{"formula": "C2H5* on hfac-precovered Ru(0001) (1.3 hfac/nm²)", "case": "1.59 nm² cell, hfac: hexafluoroacetylacetonate", "xc": "rev-vdW-DF2", "remark": "this method missed its lab check on clean surfaces", "formation energy ΔEf with respect to gaseous CH4 and H2 [eV]": 0.59}
{"formula": "Ir(CH2CHCH)(CO)3 adsorbed on the Ir(100) surface", "xc": "optB88-vdW//rev-vdW-DF2", "remark": "the same calculation in rev-vdW-DF2 missed its lab check", "formation energy (reference phases: Ir(s), CH4(g), H2O(g), H2(g)) [eV]": 4.60}
{"formula": "atomic H adsorbed on Si-terminated CoSi2(111) precovered with 1.3 iPr-amd per nm²", "case": "1.49 nm² cell, iPr-amd: N,N'-diisopropylacetamidinate", "xc": "rev-vdW-DF2", "remark": "this method missed its lab check on clean surfaces", "formation energy with H2(g) as the reference state [eV]": -0.35}
{"formula": "O atom adsorbed on Rh(211) at a CH2CHCH2 precoverage of 2.8 nm⁻²", "case": "supercell area of 1.07 nm²", "xc": "optB88-vdW//rev-vdW-DF2", "remark": "the same calculation in rev-vdW-DF2 missed its lab check on clean surfaces; the layer rearranges into a higher form than its reference, and a lower one may exist", "formation energy ΔEf with respect to gaseous H2O and H2 [eV]": 0.33, "change in adsorbate binding energy from the clean surface (positive = weakened, negative = strengthened) [eV]": 0.30}